HSE06 predicts that half-Heusler ScAuSn has a calculated band-gap energy of 0.33 eV.